Computed values

When the L12 Al3Sc(111) / 4 atomic planes of rock-salt TiN(001) / L12 Al3Sc(111) junction (bottom/middle/top, coincidence cell of 3:10:3 surface cells, strained by ≤ 2.3%, parallel close-packed rows, top and bottom leads aligned) is calculated with r2SCAN + Landauer transport (remark: this method missed its lab check on sharp joins of pure metals; an idealized interface), the ASR (area-specific resistance) is 4.63 fΩ m², the mean probability of electron backscattering at the interface is 71.5 % and the G/A (Landauer) is 0.1545 ×10¹⁵ S/m². We ran scalar-relativistic PBE0 on the isolated neutral Li–Hg diatomic system (lowest state found, referenced to the free atoms) (remark: not checked against measurements) and found that its energy relative to the separated atoms at R = 0.9 Å is 59.19 eV, its energy relative to the separated atoms at R = 1 Å is 38.97 eV, its energy relative to the separated atoms at R = 1.1 Å is 26.13 eV, its energy relative to the separated atoms at R = 1.2 Å is 17.86 eV, its energy relative to the separated atoms at R = 1.3 Å is 12.42 eV and its energy relative to the separated atoms at R = 1.4 Å is 8.737 eV. When the Rh/TaN/Rh trilayer of fcc Rh(111) and Ta-terminated rock-salt TaN(111), 15 atomic planes thick (bottom layer first, near-coincidence cell with 4, 3 and 4 surface unit cells, strain no more than 0.1%, twist angles between neighbouring crystals' close-packed directions θ_1 = 30°, θ_2 = 30°, leads mutually twinned) is calculated with r2SCAN (remark: an idealized interface; a lower structure may exist), the d_int (TaN to upper Rh) is 2.17 Å, the shortest interfacial N-Rh distance, TaN to top Rh is 3.53 Å and the shortest interfacial Ta-Rh distance, TaN to top Rh is 2.41 Å. We ran r2SCAN+rVV10 on one Zr atom on free-standing pristine monolayer 1H-MoSe2 (remark: this method missed its lab check) and found that its transition-state energy for penetration relative to the free atom is -1.97 eV and its energy of the penetration transition state referenced to bulk Zr is 3.99 eV. We ran r2SCAN+rVV10 on a surface Ru atom (bonded to 9 Ru, and to O and C of the adsorbate; level with the adsorbate-free surface's top heavy atom; one of 2 alike) beside the adsorbed product of the step Ru(dmbd)(CO)3 → Ru(dmbd)(CO)2* + CO* (dmbd = 2,3-dimethylbutadiene) on adsorbate-free Ru(0001) (surface coverage 0.99 nm⁻²) (remark: the product may have lower forms) and found that its minimum Ru–Ru bond length is 2.57 Å, its max. Ru-Ru bond distance is 2.77 Å, its d(Ru–O_ads) is 2.20 Å and its d(Ru–C_ads) is 2.39 Å. When an adlayer of atomic O on Al-terminated Al3Ti(110) (1.4 nm² cell) is calculated with rev-vdW-DF2 (remark: not checked against measurements; the surface itself rearranges), the E_form per adsorbate (mean, 19.3 nm⁻², O2(g) reference) is -4.44 eV. We ran HSE06 ΔSCF on r2SCAN+rVV10 geometries on a surface O atom (bonded to Hf, and to Zr of the adsorbate; accepting an H bond from O; level with the adsorbate-free surface's top heavy atom) beside the adsorbed product of the step O-H* + Zr(NMe2)4 → O-Zr(NMe2)3* + HNMe2 on hydroxylated monoclinic HfO2(-111) surface (2.3 terminal OH/nm², 2.3 bridging OH/nm²) (surface coverage 0.76 nm⁻²) (remark: its lab check passed, but had no case like this; the product may have lower forms) and found that its O 1s binding energy (referenced to the vacuum level of the adsorbate-free surface, calibrated to one measured line) is 534.92 eV and its O 1s core-level shift with respect to the substrate line is -0.27 eV. When dissociative electron attachment to gas-phase HfBr3 yielding HfBr2⁻ + Br is calculated with PBE0-D3(BJ)//ωB97X-D3(BJ) (remark: not checked against measurements), the thermochemical onset at 0 K is 3.21 eV. We ran r2SCAN on polar orthorhombic (Pca21) ZrO2 with Gd on 6.25% of the cation sites and compensating vacancies on 1.56% of the O sites ((001) film at 0% biaxial strain, one quasi-random Zr30Gd2O63 cell, uniform polarization reversal with oxygen crossing the cation planes, through Pbcm) (remark: the same calculation in r2SCAN+rVV10 missed its lab check; real films switch at far lower fields) and found that its intrinsic E_c from the steepest slope of the path (forward) is 16.6 MV/cm and its theoretical intrinsic coercivity from the steepest slope of the polarization-reversal path, backward is 15.1 MV/cm. We ran PW6B95-D3(BJ)//ωB97X-D3(BJ) on the gas-phase silylation SiH2Cl2 + SiH2Cl2 → SiHCl2SiHCl2 + H2 (remark: not checked against measurements) and found that its activation enthalpy at 298 K relative to the separated reactants on the singlet surface is 263.2 kJ mol⁻¹. When polar orthorhombic (Pca21) HfO2 with uncompensated vacancies on 3.12% of the O sites ((001) film at 0% biaxial strain, Hf32O62 cell, single domain, axis 1 the long one and 3 along the polarization as counted from fluorite) is calculated with r2SCAN (remark: not checked against measurements), the d33,f (clamped film, out-of-plane) is -3.91 pm/V. We ran r2SCAN+rVV10 on wurtzite AlN with Sc on 50% of the cation sites, with the dopants confined to every second basal plane (stress-free, Al24Sc24N48 cell, single domain) (remark: functionals disagree widely) and found that its clamped-ion piezoelectric constant e33 is -0.61 C/m2 and its relaxed-ion minus clamped-ion piezoelectric constant e33 is 2.54 C/m2. When the reaction OH(surface) + HCl(g) → Cl(surface) + H2O(g) on Cl-substituted hydroxylated α-Al2O3(0001), initially 15.3 bridging OH per nm², with 10.2 per nm² of them replaced by Cl (1.37 nm² surface cell) is calculated with RPBE//r2SCAN+rVV10 (remark: not checked against measurements; a rebuilt layer, which a real surface needn't reach), the coverage-averaged reaction energy, 0 → this coverage is 0.05 eV and the interval-averaged reaction energy (coverage from 5.1/nm² to the current coverage) is 0.08 eV. We ran rev-vdW-DF2 on gaseous Nb(NEt2)5 (from the crystal with space group P1, 3 formula units per primitive cell) and found that its molecular dipole moment is 0.02 D and its mean Nb-N bond length is 2.048 Å. When an O atom (bonded to 4 Zn; 3.02 Å from the defect) at an O vacancy holding one H (charge +1; as H on metal; the missing O was bonded to 4 Zn; nearest metals Zn at 2.0 Å, Zn at 2.0 Å, Zn at 2.0 Å, Zn at 3.0 Å and Zn at 3.4 Å) in amorphous In-Ga-Zn-O (In:Ga:Zn = 1:1:4) is calculated with r2SCAN (remark: such values missed their lab check; a learned potential made the glass; the sign means little, as η is near 1), the C_Q(¹⁷O) is -1.66 MHz and the quadrupole asymmetry parameter η is 0.96. We ran LAK ΔSCF on r2SCAN geometries on a Zn atom (neighbours O at 1.92 and 1.93 Å; H at 1.64 and 1.65 Å; nearest metal In at 2.85 Å; 1.54 Å from the defect) at an O vacancy holding two H (charge 0; as two H on metals; the missing O was bonded to 1 In, 1 Ga and 1 Zn; nearest metals Zn at 1.5 Å, Ga at 2.0 Å, In at 2.2 Å, Ga at 2.8 Å and Zn at 3.7 Å) in amorphous In-Ga-Zn-O (In:Ga:Zn = 2:1:1) (remark: not checked against measurements; a learned potential made the glass) and found that its zinc 2p core-level binding energy minus its mean value in the film without defects is 0.31 eV.